Calculated properties

In3Ga2As2Sb3 (I-4m2), (100) surface, 8.7 Å film; r2SCAN+rVV10; electron affinity: 4.13 eV
ordered In0.5Ga0.5S (P63mc, #186), two-dimensional (2D) nanosheet, 1 layer; r2SCAN+D3(BJ); mean distance to the nearest neighbour: 2.429 Å; height between the outermost atoms: 4.901 Å; lattice constant a: 3.711 Å
InAgTi (100) surface (C2/m, #12), 14.3 Å film; PBEsol+DMFT; largest lasting moment of a d shell in the paramagnet: 0.846 μB; largest instantaneous moment of a d shell: 1.820 μB; mass enhancement of the quasiparticles: 1.694
Ba2Si (001) surface (Pnma, #62), 14.9 Å film; vdW-DF3-opt1; ionization energy: 2.31 eV
HgPbTe2 (P4/mmm); hybrid DFT (HSE06); theoretical band gap: 0.00 eV
InTe (Fm-3m), Au substituting for In, 1 in 16; vdW-DF3-opt2; substitution energy: 0.55 eV
Ba4As2O (100) surface (I4mm, #107), 5.1 Å film; hybrid DFT (HSE06); electron affinity: 1.25 eV
HNiOCl (010) surface (R3m, #160), 4.9 Å film; hybrid DFT (HSE06); theoretical band gap: 3.48 eV
PdCuIr2 (F222, #22); DFT (r2SCAN); elastic Debye temperature: 356.5 K
IrSn (P-3m1); sX-LDA; density of states within about 0.4 eV of the Fermi level: 0.320 states/eV per atom
ordered Sn0.25Ge0.75 (P-1, #2); DFT (PBEsol); lattice constant a: 4.148 Å; lattice constant b: 7.222 Å; lattice constant c: 14.51 Å
PdRh2La2 (100) surface (P4/mbm, #127), 7.4 Å film; hybrid DFT (HSE06); theoretical band gap: 0.00 eV
Ru3Ir (Pmmn); hybrid DFT (HSE06); theoretical band gap: 0.00 eV
FeSi2 (Cmce); DD-RSH-CAM; theoretical widest gap near the Fermi level: 1.452 eV; theoretical gap between filled and empty levels: 1.452 eV; vs measured: band gap 0.85 eV (β, direct)
La4PoTe3 (Pm-3m, #221); DFT (r2SCAN); formation energy: -1.75 eV per atom
MnFe2CoNi2 (P4/mmm), (110) surface, 3.4 Å film; SOGGA; density of states within about 0.2 eV of the Fermi level: 1.144 states/eV per atom; spin polarisation near the Fermi level: -47.36 %; largest spin moment on one atom: 3.731 μB
Pd5La2P2 (P4/mmm, #123), neutral point defect C_i, 36-atom cell, from the pure elements; SCAN+rVV10 (remark: doubtful: it includes the strain energy of another functional's geometry); formation energy: 1.43 eV
TiCsTe2 (C2/c, #15); r2SCAN+rVV10; magnetic moment: 0.25 μB per atom
W5Ta3C3N5 (Pm, #6), neutral point defect Va_N (site 4 of 5), 32-atom cell; DFT (PBEsol); density of states within about 0.4 eV of the Fermi level: 0.410 states/eV per atom
ordered In0.75Ga0.25S (Pm, #6); hybrid DFT (HSE06); theoretical widest gap near the Fermi level: 2.696 eV; theoretical gap between filled and empty levels: 2.696 eV
ZnCd2S3 (010) surface (Pmn21, #31), 12.1 Å film; HSE03; electron affinity: 3.93 eV
Pd2B (010) surface (Pnnm, #58), 5.1 Å film; DFT (r2SCAN); mean distance to the nearest neighbour: 2.072 Å; distance between the film's outermost nuclei: 3.785 Å; shortest distance between two atoms: 2.058 Å
Cu2Si (P-62m), (10-10) surface, 4.0 Å film; DFT (PBEsol); theoretical band gap: 0.00 eV
InB2P2As (11-20) surface (P3m1, #156), 3.5 Å film; HISS (remark: doubtful: this k-mesh is coarse for a metal); electron affinity: 4.01 eV